compound  case  method  remark  result
the reaction Rh(CH2CHCHCH2)(Cp)* → Rh(Cp)* + CH2CHCHCH2* on Rh(211) precovered with 7.9 NH per nm²  1.78 nm² cell  optB88-vdW//rev-vdW-DF2  the same calculation in rev-vdW-DF2 missed its lab check on clean surfaces' barriers  forward activation barrier from the adsorbed reactant 0.62 eV; saddle-point energy with respect to the gaseous reactant -0.53 eV
SiIOCH(CH$_{3}$)$_{2}$* dissociation into CH$_{3}$CH(CH$_{3}$)O* and SiI* on the Si/Ti-terminated Ti$_{5}$Si$_{3}$(0001) surface  -  rev-vdW-DF2  this method missed its lab check; the program warned about an electronic state; the barrier may be too low, as DFT didn't follow the whole path  forward activation barrier from the adsorbed reactant 0.52 eV
cyclo[C(CHCH$_{3}$)CHCHCHCH]* → cyclo[C(CHCH$_{2}$)CHCHCHCH]* + H* on the Al-terminated (100) surface of NiAl  -  optB88-vdW//rev-vdW-DF2  the same calculation in rev-vdW-DF2 missed its lab check; the barrier may be too low, as DFT didn't follow the whole path  forward activation barrier from the adsorbed reactant 0.81 eV; saddle-point energy with respect to the gaseous reactant -2.56 eV
the reaction Al(CH3)2Cl* → Al(CH3)Cl* + CH3* on Al-terminated Al3Ti(110) precovered with 15.0 F per nm²  1.4 nm² cell  rev-vdW-DF2  this method missed its lab check on clean surfaces' barriers; the surface itself rearranges; the layer rearranges into a higher form than its reference, and a lower one may exist; the layer has a lower arrangement that the search missed; the barrier may be too high, as the path starts above the reactants' lowest state; may include a further rebuilding of the surface  forward activation barrier from the adsorbed reactant 1.40 eV
the reaction Ru(acac)2(CO)2* → Ru(acac)(CO)2* + acac* on Ru(0001) precovered with 4.4 C2H5 per nm²  1.59 nm² cell, acac: acetylacetonate  optB88-vdW//rev-vdW-DF2  the same calculation in rev-vdW-DF2 missed its lab check on clean surfaces' barriers; the layer rearranges into a higher form than its reference, and a lower one may exist; the search may have missed a lower arrangement of the layer; a lower path may have been missed  forward activation barrier from the adsorbed reactant 1.38 eV
CH$_{3}$C(O)O(ads) → CH$_{3}$CO(ads) + O(ads) on the Pt(111) surface  -  RPBE//rev-vdW-DF2  -  forward activation barrier from the adsorbed reactant 1.81 eV
reaction MoO2(acac)2* → MoO2(acac)* + acac* on Mo(321) precovered with 7.8 O per nm²  1.67 nm² cell, acac: acetylacetonate  optB88-vdW//rev-vdW-DF2  the same calculation in rev-vdW-DF2 missed its lab check on clean surfaces' barriers; DFT didn't follow the whole path  forward activation barrier from the adsorbed reactant 1.04 eV; saddle-point energy with respect to the gaseous reactant -2.81 eV
the reaction Hf(N(CH3)2)2(NH2)(Cp)* → Hf(N(CH3)2)2Cp(NH)* + H* on Hf/N-terminated HfN(100)  -  optB88-vdW//rev-vdW-DF2  the same calculation in rev-vdW-DF2 missed its lab check; the barrier may be too low, as DFT didn't follow the whole path  forward activation barrier from the adsorbed reactant 0.90 eV
reaction Ni(CH2CHCH2)(Cp)* → Ni(CH2CHCH)(Cp)* + H* on Ni/Si-terminated NiSi(111) precovered with 2.6 N(CH3)2 per nm²  slab cell with a surface area of 1.16 nm²  rev-vdW-DF2  this method missed its lab check on clean surfaces' barriers; the layer rearranges into a higher form than its reference, and a lower one may exist; the barrier may be too low, as DFT didn't follow the whole path  forward activation barrier from the adsorbed reactant 1.22 eV
CH$_{2}$NH* → CH$_{2}$N* + H* on Al/Cu-terminated η2-CuAl(001) (axes b < c < a)  -  optB88-vdW//rev-vdW-DF2  the same calculation in rev-vdW-DF2 missed its lab check  forward activation barrier from the adsorbed reactant 1.88 eV; saddle-point energy with respect to the gaseous reactant -0.41 eV
the reaction CH3NCH* → CH3N* + CH* on Al/Cu-terminated θ-CuAl2(101)  -  optB88-vdW//rev-vdW-DF2  the same calculation in rev-vdW-DF2 missed its lab check; a lower path, on which other bonds change too, may exist  forward activation barrier from the adsorbed reactant 1.59 eV
the reaction SiCl2OCH(CH3)2* → SiClOCH(CH3)2* + Cl* on Si/Ti-terminated C54-TiSi2(131) (axes a < b < c)  -  optB88-vdW//rev-vdW-DF2  the same calculation in rev-vdW-DF2 missed its lab check  forward activation barrier from the adsorbed reactant 0.01 eV